* tetragonal intermetallic ZrInAl$_2$ [I$\bar{4}$m2]: r2SCAN bulk resistivity × MFP, basal plane 16.84 10⁻¹⁶ Ω m², ρλ product along [001] 17.43 10⁻¹⁶ Ω m²
* trigonal SiGe$_4$C [P3m1], 6 GPa: HSE06 calculated VBM–CBM gap 0.0 eV
* ZnPSeS2 [P-1]: r2SCAN+D3(BJ) volume per atom 21 Å3/atom
* trigonal Hg$_3$ZnS$_3$Se [P3m1], with the lattice vectors of Cd$_3$ZnS$_3$Se: M06-SX calculated smallest direct gap 0.694 eV
* trigonal K$_3$HF$_2$ [P$\bar{3}$m1]: LDA bulk modulus K 32 GPa
* orthorhombic beryllium zinc selenide BeZnSe$_2$ [Pna2$_1$], 1.5 GPa: B1WC calculated smallest direct gap 3.654 eV
* trigonal GeS$_2$ [P3$_1$21], (0001) plane strained biaxially by +1.5%: PBEsol lowest zone-centre optic mode frequency (negative when imaginary) 40.09 1/cm
* monoclinic intermetallic LaHf$_2$Zn$_3$In$_6$ [C2/m]: SOGGA density of states within about 0.4 eV of the Fermi energy 0.347 states/eV per atom
* trigonal magnesium mercury zinc telluride MgHg$_2$ZnTe$_4$ [P3m1], applied [11$\bar{2}$0]–[0001] shear of +2.25%: RS-DDH calculated smallest direct gap 0.748 eV
* rhombohedral In$_2$Ga$_2$S$_3$Se [R3m], (0001) plane strained biaxially by -1%: r2SCAN+D3(BJ) (remark: without LO-TO splitting) top zone-centre optical mode 331 1/cm
* hexagonal calcium copper arsenide CaCuAs [P6$_3$/mmc]: PET-OMat-S (machine-learned potential) volume per atom 20 Å3/atom
* tetragonal intermetallic AgZr$_6$Al [P4/mmm]: HSE06 volume per atom 21 Å3/atom